Computed values

We ran HSE06-D3//r2SCAN+rVV10 on NH₃ adsorbed on low-cristobalite SiO₂(101) with a surface Si–H density of 4.9 nm⁻² (molecularly adsorbed at 0.61 per nm²) (remark: not checked against measurements) and found that its adsorption energy E_ads (negative = exothermic) is -0.22 eV.
We ran RPBE-D3//r2SCAN+rVV10 on Si₂H₆ adsorption on OH- and H-covered Si(100)-2×1, one OH and one H per dimer, all OH on the same side of the row (molecularly adsorbed at 0.85 per nm²) (remark: not checked against measurements; at best metastable, as a reacted form is lower in r2SCAN+rVV10) and found that its adsorption energy E_ads (negative = exothermic) is -0.27 eV.